Calculated properties

Task: estimate the RPA result for rhodochrosite (MnCO3) (R-3c) (on the r2SCAN+U structure) (remark: from α-Mn and O₂ molecules).
Answer: energy of formation -1.79 eV/atom
In experiments on it, the formation enthalpy is -894.1 kJ/mol, or -1.853 eV/atom (rhodochrosite, 298.15 K).